Calculated properties

According to r2SCAN, MnFe2Ge3 in Cmmm has a maximum local magnetic moment of 2.52 μ_B, a magnetisation μ_0M of 0.00 T, an absolute DOS spin polarization at E_F of 0.00 % and an energy of the lowest non-ferromagnetic order relative to the ferromagnetic state of -8 meV per magnetic atom.